Calculations on famatinite-type In₀.₇₅Ga₀.₂₅As with HSE06+D3 yield a magnetic moment per atom of 0.00 μB/atom.
Calculations on aluminum protactinium oxide (AlPaO₄) (#141) with HSE06 yield a calculated smallest direct gap of 4.66 eV.
Calculations on hafnium palladium silicide (Hf₆Pd₁₆Si₇) (#225) with r2SCAN yield a magnetic moment per atom of 0.00 μB/atom.
Calculations on lead tin oxide (PbSn₃O₈) (#164) with HSE06 yield a calculated smallest direct gap of 2.87 eV.
Calculations on KIn2VN4 (P3121) with r2SCAN yield a rigidity modulus of 60 GPa and a Young modulus of 154 GPa.
With r²SCAN+rVV10, we obtain for yttrium aluminum nitride (Y₄AlN₃) (#194) a formation enthalpy of -1.57 eV atom⁻¹.
With r2SCAN, we obtain for Ba₂Pd₃PtTl₂In₂ (#5) a magnetic moment per atom of 0.00 μB/atom.
With r2SCAN, we obtain for the (112) surface of Fe2Al3 (C2/m) a surface energy γ of 1.47 J/m².
With r²SCAN+rVV10, we obtain for lanthanum palladium thorium sulfide (LaPd₄ThS₈) (#82) a magnetic moment per atom of 0.00 μB/atom.
Calculations on the (115) facet of intermetallic Hf₇AgGa₂ (#123) with r2SCAN yield a vacuum work function of 4.12 eV.
With r²SCAN, against HSE06's band edges, we obtain for H in an interstitial position in barium metatantalate (#55) a donor level below the CBM of 0.62 eV, an acceptor ionization energy of 3.81 eV, a deepest defect level measured from the nearest band edge of 0.62 eV and a formation energy of interstitial H⁺ with the Fermi level at the valence band maximum (H₂ gas reference) of -2.05 eV.
Calculations on intermetallic Pd₅Pb₃ (#59) with r2SCAN yield a magnetic moment per atom of 0.00 μB/atom.